With r²SCAN+rVV10, we obtain for 56SiO2-44MgO glass (mol%) (remark: a learned potential made the glass) a mean Born effective charge of magnesium of 2.05 e, a mean Born effective charge of oxygen of -1.69 e and a mean Born effective charge of silicon of 3.09 e. With r²SCAN+rVV10, we obtain for Al0.55Hf0.45O0.757N0.645 glass (remark: a learned potential made the glass) an amorphous limit of thermal conductivity (Cahill–Pohl) at room temperature of 1.1 W/m-K, a high-temperature k_min from the Cahill model of 1.3 W/m-K, a longitudinal speed of sound of 5.88 km/s and a shear wave speed of 3.10 km/s. Calculations on amorphous Zn62Al38 oxide with r²SCAN+rVV10 (remark: a learned potential made the glass) yield an amorphous limit of thermal conductivity (Cahill–Pohl) at room temperature of 1.1 W/m-K, a high-temperature k_min from the Cahill model of 1.2 W/m-K, a longitudinal speed of sound of 5.70 km/s and a shear wave speed of 2.89 km/s. With r²SCAN+rVV10, we obtain for Sb27Ge5S50Se18 glass (remark: a learned potential made the glass; this method failed its lab check; its conductivities tend to be low) a vibrational thermal conductivity at 100 K in the Allen–Feldman model of 0.151 W/m-K, a vibrational thermal conductivity at 150 K in the Allen–Feldman model of 0.163 W/m-K, a vibrational thermal conductivity at 200 K in the Allen–Feldman model of 0.168 W/m-K, a vibrational thermal conductivity at 250 K in the Allen–Feldman model of 0.171 W/m-K, a vibrational thermal conductivity at 400 K in the Allen–Feldman model of 0.175 W/m-K and a vibrational thermal conductivity at 500 K in the Allen–Feldman model of 0.176 W/m-K.